First-principles data

rhodochrosite (MnCO₃) (space group R-3c); r²SCAN with independent particles and HSE06's gap; Abbe number: 49.6; polarization anisotropy of the absorption onset: 0.15 eV; ion-clamped dielectric constant within the independent-particle approximation (IPA): 3.04; theoretical maximum solar cell efficiency for a film 30 nm thick: 0.0 %; linear absorption coefficient at a wavelength of 589 nm: 0.00 per μm
CsFeO₂ (space group Fd-3m); r²SCAN+U with independent particles and r²SCAN+U's gap; Abbe number: 13.9; polarization anisotropy of the absorption onset: 0.00 eV; ion-clamped dielectric constant within the independent-particle approximation (IPA): 3.85; linear absorption coefficient at a wavelength of 589 nm: 0.00 per μm; theoretical maximum solar cell efficiency for a film 30 nm thick: 0.0 %
double perovskite Sr₂YSbO₆; r²SCAN with independent particles and HSE06's gap; Abbe number: 48.4; polarization anisotropy of the absorption onset: 0.05 eV; ion-clamped dielectric constant within the independent-particle approximation (IPA): 3.49; theoretical maximum solar cell efficiency for a film 500 nm thick: 0.0 %; linear absorption coefficient at a wavelength of 589 nm: 0.00 per μm
Sr₃GeO₅ (space group I4cm); r²SCAN with independent particles and HSE06's gap; Abbe number: 46.3; polarization anisotropy of the absorption onset: 0.14 eV; ion-clamped dielectric constant within the independent-particle approximation (IPA): 3.27; theoretical maximum solar cell efficiency for a film 500 nm thick: 0.0 %; linear absorption coefficient at a wavelength of 589 nm: 0.00 per μm